Calculated properties

1. Mg diffusion along the coincidence interface of Cu(111) with N-terminated wurtzite AlN(000-1), commensurate 13:9 interface supercell, rotated 13.9°, AlN strained -2.2%/-2.2%: RPBE (remark: the same calculation in r2SCAN missed its lab check; an idealized interface; the cell's two interfaces act on each other across the thin layer) energy of the substitutional Mg above the most stable state of Mg there 0.00 eV, energy of the pair of substitutional Mg and a vacancy on Cu sites above the most stable state of Mg there 0.26 eV, energy of the Mg interstitial or interstitialcy above the most stable state of Mg there 0.20 eV
2. diffusion of Mg in the plane of the coincidence interface of Rh(111) with Si-terminated 3C-SiC(111), commensurate 4:3 interface supercell, rotated 30°, SiC strained 0.7%/0.7%: DFT-PBEsol (remark: the same calculation in r2SCAN missed its lab check; an idealized interface) energy of the substitutional Mg above the most stable state of Mg there 0.00 eV, energy of the pair of substitutional Mg and a vacancy on Rh sites above the most stable state of Mg there 1.63 eV